Computed values

At the RPA@r2SCAN level, AuNiSn (space group F-43m) shows a ΔHf of 0.1 eV/atom.

At the SevenNet-l3i5 (machine-learned potential) level, Al2TaZn (space group P4/mmm) shows a ΔHf of -0.2 eV/atom.

At the DFT (r2SCAN) level, C3H6N8 (space group P-1) (at 1 GPa) (remark: doubtful) shows a hole effective mass (harmonic mean over directions) of 2.983 m_0.

At the DFT (PBEsol) level, Ba3Bi2O7 (space group I4/mmm) (+1% isotropic strain within the (001) plane) shows a computed energy band gap of 0.0 eV.

At the DFT (r2SCAN) level, AgGaNiPd (space group Pmmm) shows an atomic volume of 14 Å^3/atom.

At the optB88-vdW level, BaFe2O6Sn (space group P4/mmm) shows a spin polarization near the Fermi level of 8.46 % and a max. atomic spin moment ms of 2.849 μB.

At the DFT (r2SCAN) level, Mo2WRu4Co (space group C2/m) (at 2.5 GPa) shows a longest Ru bond length in the first coordination shell of 2.713 angstrom and a volume change of -0.800 %.

According to hybrid DFT (HSE06), Pd2Si3TiZr2 (space group Cmc21) (constrained to the Zr2TiCo2Si3 lattice) has a computed energy band gap of 0.0 eV.

According to DFT (PBEsol), triiron tetraselenide (Fe3Se4) (space group C2/m) has a d_min(Fe–first shell) of 2.317 angstrom and a longest Fe bond length in the first coordination shell of 2.984 angstrom.

At the rev-vdW-DF2 level, α-perfluoromethane (at 1.5 GPa) shows a computed energy band gap of 9.5 eV.

At the DFT (r2SCAN) level, NaAg2AlBr6 (space group Fm-3m) (remark: doubtful) shows a hole effective mass (harmonic mean over directions) of 1.176 m_0.

According to SevenNet-0 (machine-learned potential), FO2RbSe (space group P21/m) has a Voigt–Reuss–Hill shear modulus of 6.49 GPa, an isotropic Young's modulus in the Voigt–Reuss–Hill (VRH) scheme of 16.15 GPa, a polycrystalline Poisson's ratio ν (Hill average) of 0.243, a longitudinal sound velocity vl (polycrystalline) of 2.451 km s⁻¹, a polycrystalline transverse sound velocity of 1.427 km s⁻¹ and a θD from the mean sound velocity of 167.1 K.